Simulation summary

Mo (space group Im-3m, no. 229), Ru on one Mo site paired with F displaced from the center of a second, vacant Mo site, 108-site supercell, pair separation 3.30 Å, lattice-site separation 3.15 Å, 2 common host neighbors, F coordinated by 5 Mo; DFT (r2SCAN); closest F-Mo contact 2.19 angstrom; off-center displacement of F 1.03 angstrom